First-principles data

[r2SCAN] triclinic KAlSi2S6 [P1, triclinic]: formation energy per atom = -1.09 eV/atom
[r2SCAN] orthorhombic SmGaSb2 [C2221, orthorhombic]: formation energy per atom = -0.37 eV/atom
[r²SCAN+U] tetragonal SrNiSi2O6 [I4/m, tetragonal]: formation energy per atom = -2.69 eV/atom
[r²SCAN+U] orthorhombic Cr3F8 [Cmmm, orthorhombic]: formation energy per atom = -2.90 eV/atom
[r2SCAN] monoclinic NaHS [P21/m, monoclinic]: formation energy per atom = -0.81 eV/atom [measured: NaHS (R-3m): formation enthalpy = -56.3 kcal/mol]
[r2SCAN] monoclinic Co4Fe5Ge3O16 [Cm, monoclinic]: formation energy per atom = -1.52 eV/atom
[r2SCAN] tetragonal BaCoS2: formation energy per atom = -1.39 eV/atom
[r2SCAN] monoclinic NaRuO2 [C2/m, monoclinic]: formation energy per atom = -1.33 eV/atom